Calculated properties

With DFT (LDA), we obtain for bcc Ta a bulk modulus of 222 GPa. When it is measured, the bulk modulus is 191 GPa (bcc).